Calculated properties

amorphous gallium-zinc oxide (1:1 Ga:Zn), Zn atom (bonded to 4 O; 3.46 Å from the defect) at interstitial H (charge -1; as H on metal; nearest metals Zn at 1.6 Å, Zn at 1.7 Å, Ga at 2.8 Å, Ga at 3.3 Å and Zn at 3.4 Å)
functional: r2SCAN
remark: not checked against measurements; a learned potential made the glass; usually not the lowest form at this charge; includes a lasting rearrangement of the glass; without the cell's charged background, about 0.2 eV higher per unit of positive charge; with the core hole its sign may differ
initial-state Zn 1s binding-energy shift (relative to its element's mean in the defect-free film): -0.10 eV
initial-state Zn 1s binding-energy shift (relative to the same atom without the defect): 0.29 eV

amorphous gallium-zinc oxide (1:5 Ga:Zn), Zn atom (neighbours O at 1.92, 1.96, 2.00 and 2.08 Å; nearest metal Zn at 2.99 Å), no defects, quench #6
functional: r2SCAN
remark: not checked against measurements; a learned potential made the glass
initial-state Zn 1s binding-energy shift (relative to its element's mean in the defect-free film): -0.17 eV